[MACE-MPA-0+D3(BJ) (machine-learned potential)] AgBiSbI (space group R3m, No. 160): modulus of rigidity (Hill average) = 5.94 GPa, polycrystalline Young's modulus (Hill) = 16.56 GPa, stiffness matrix element C11 = 42.28 GPa, stiffness matrix element C12 = 20.73 GPa, stiffness matrix element C13 = 18.90 GPa, stiffness matrix element C33 = 33.54 GPa